Simulation summary

* Al1 Ca1 Li1 N2 (No. 14), Ag at the Ca position (Ag_Ca), site fraction 1/8: DFT-PBEsol net μ_spin per cell 0.993 μ_B, largest local spin magnetic moment μ_spin 0.208 μ_B
* VFe2Pt9 (P4/mmm), neutral V-on-Pt antisite (site 1 of 4), 48-atom cell: DFT-r2SCAN (remark: doubtful) net μ_spin per cell 45.81 μ_B
* LaB3O6 (C2/c), P substituting for O (site 1 of 3), 1 in 36: DFT-PBEsol (remark: doubtful: the cell isn't fully relaxed) net μ_spin per cell 1 μ_B, largest local spin magnetic moment μ_spin 0.279 μ_B
* Al6C3N2 (R-3m), Bi substituting for Al (next to 3 C), 1 in 18: DFT-PBEsol net μ_spin per cell 0.051 μ_B, largest local spin magnetic moment μ_spin 0.002 μ_B
* TaNbO5 (Cc), neutral Nb vacancy, 28-atom cell: MVS net μ_spin per cell 3 μ_B, largest local spin magnetic moment μ_spin 0.869 μ_B
* cubic double perovskite Sr2AlTaO6, Ir at the Ta position (Ir_Ta), site fraction 1/4: revTPSS net μ_spin per cell 2 μ_B, largest local spin magnetic moment μ_spin 1.066 μ_B
* spinel GeCu2O4 (I41/amd), Si substituting for Ge, 1 in 4: DFT-PBEsol (remark: doubtful: it relaxed to a cell whose proportions differ from the given one's by over 8%) net μ_spin per cell 0.000 μ_B, largest local spin magnetic moment μ_spin 0.566 μ_B
* wurtzite GaN (No. 186), Mo at the Ga position (Mo_Ga), site fraction 1/18: DFT-PBEsol (remark: doubtful: the moment doesn't fit the electron count, so bands are partly filled on this k-mesh) net μ_spin per cell 1.518 μ_B, largest local spin magnetic moment μ_spin 0.815 μ_B
* Cl4 Fe1 Pd1 (No. 82), neutral Fe-on-Pd antisite defect (Fe_Pd), calculated in a cell of 24 atoms: SCAN net μ_spin per cell 20 μ_B, largest local spin magnetic moment μ_spin 3.630 μ_B
* Al3 N5 Sc2 (No. 44), neutral Sc vacancy defect (Vac_Sc), calculated in a cell of 50 atoms: DFT-r2SCAN net μ_spin per cell 3 μ_B, largest local spin magnetic moment μ_spin 0.637 μ_B
* BaRuO4 (P21/c), N substituting for O (site 4 of 4), 1 in 16: DFT-PBEsol net μ_spin per cell 7 μ_B, largest local spin magnetic moment μ_spin 0.853 μ_B
* Al1 Ga1 N4 Sc2 (No. 82), neutral interstitial N (N_i), calculated in a cell of 32 atoms: r²SCAN+D3(BJ) net μ_spin per cell 1 μ_B, largest local spin magnetic moment μ_spin 0.180 μ_B
* In4 O9 P1 Zn4 (No. 8), long dopant–dopant distance: DFT-PBEsol (remark: doubtful: the moment doesn't fit the electron count, so bands are partly filled on this k-mesh) net μ_spin per cell 1.717 μ_B, largest local spin magnetic moment μ_spin 0.368 μ_B
* Ni1 Pd2 (No. 139), neutral Pd vacancy defect (Vac_Pd), calculated in a cell of 27 atoms: r²SCAN+rVV10 net μ_spin per cell 14.56 μ_B
* Rb4CdZnSn2 (C2/m), Ag substituting for Zn, 1 in 4: DFT (LDA) (remark: doubtful: the moment doesn't fit the electron count, so bands are partly filled on this k-mesh) net μ_spin per cell 0.750 μ_B, largest local spin magnetic moment μ_spin 0.272 μ_B
* Rb1 Te1 (No. 189), neutral interstitial Rb (Rb_i), calculated in a cell of 36 atoms: DFT-HSE06 net μ_spin per cell 1 μ_B, largest local spin magnetic moment μ_spin 0.105 μ_B
* Cd4 S3 Te3 Zn2 (No. 156), In at the Cd position (In_Cd) (site 2 of 4), site fraction 1/12: DFT-PBEsol (remark: doubtful: the moment doesn't fit the electron count, so bands are partly filled on this k-mesh) net μ_spin per cell 0.778 μ_B, largest local spin magnetic moment μ_spin 0.161 μ_B
* Ga2 O8 Sb1 Ta1 (No. 65), neutral Ga vacancy defect (Vac_Ga), calculated in a cell of 24 atoms: mBJ net μ_spin per cell 3 μ_B, largest local spin magnetic moment μ_spin 0.794 μ_B
* AgFeF4 (Cmcm), Ru substituting for Fe, 1 in 6: r²SCAN+rVV10 (remark: not the ground state) net μ_spin per cell 26 μ_B, largest local spin magnetic moment μ_spin 4.140 μ_B
* SrY2F8 (P4/mmm), O substituting for F, 1 in 24: DFT (LDA) net μ_spin per cell 1 μ_B, largest local spin magnetic moment μ_spin 0.843 μ_B
* Np1 Sb1 Se1 (No. 129), As at the Se position (As_Se), site fraction 1/8: HISS net μ_spin per cell 31.01 μ_B, largest local spin magnetic moment μ_spin 3.713 μ_B
* Br4 Ga1 Na1 (No. 62), S at the Br position (S_Br) (site 1 of 3), site fraction 1/16: r²SCAN+D3(BJ)-ATM net μ_spin per cell 1 μ_B, largest local spin magnetic moment μ_spin 0.594 μ_B
* Ba6 Ni5 O15 (No. 155), Pt at the Ni position (Pt_Ni) (site 2 of 3), site fraction 1/5: DFT-PBEsol net μ_spin per cell 2 μ_B, largest local spin magnetic moment μ_spin 1.458 μ_B
* Cd1 Cu2 S4 Si1 (No. 31), Zr at the Cu position (Zr_Cu), 25% Zr doping: TASK net μ_spin per cell 1.004 μ_B, largest local spin magnetic moment μ_spin 0.455 μ_B
* B4 MgSe, Sn at the Se position (Sn_Se), site fraction 1/24: PBEsol+D3 net μ_spin per cell 2 μ_B, largest local spin magnetic moment μ_spin 1.045 μ_B
* Pd2 Se3, neutral Pd vacancy defect (Vac_Pd) in a sheet, calculated in a cell of 20 atoms: DFT-PBEsol (remark: doubtful) net μ_spin per cell 0.401 μ_B, largest local spin magnetic moment μ_spin 0.050 μ_B
* La4 Mg1 Ru1 (No. 216), Mn at the Ru position (Mn_Ru), site fraction 1/4: r²SCAN+rVV10 (remark: doubtful: the moment doesn't fit the electron count, so bands are partly filled on this k-mesh) net μ_spin per cell 1.801 μ_B, largest local spin magnetic moment μ_spin 3.887 μ_B
* At1 Ba1 H1 (No. 129), neutral H vacancy defect (Vac_H), calculated in a cell of 24 atoms: MS1 net μ_spin per cell 0.998 μ_B, largest local spin magnetic moment μ_spin 0.028 μ_B
* Ge11 Si5 (No. 8), neutral Ge vacancy defect (Vac_Ge) (site 8 of 11), calculated in a cell of 48 atoms: DFT-PBEsol (remark: doubtful) net μ_spin per cell 0.237 μ_B, largest local spin magnetic moment μ_spin 0.025 μ_B
* Hf2 Pt1 Se10 Sn2, As at the Se position (As_Se) (site 3 of 10) in a sheet, 5% As doping: vdW-DF-C09 (remark: doubtful) net μ_spin per cell 0.903 μ_B
* Br6 Cs1 Li2 Y1 (No. 1), neutral Br vacancy defect (Vac_Br) (site 4 of 6), calculated in a cell of 30 atoms: DFT-r2SCAN net μ_spin per cell 1 μ_B, largest local spin magnetic moment μ_spin 0.294 μ_B
* NiAl2O4 (I41/amd), Mn substituting for Al, 1 in 8: HSEsol net μ_spin per cell 12 μ_B, largest local spin magnetic moment μ_spin 3.436 μ_B